First-principles data

LAK predicts that In$_2$Ga$_3$P$_2$As$_3$ [Cm] (remark: doubtful: it includes the strain energy of another functional's geometry) has a mixing enthalpy with respect to Imm2 Ga$_5$P$_2$As$_3$ and Imm2 In$_5$P$_2$As$_3$ of 20.31 meV atom⁻¹.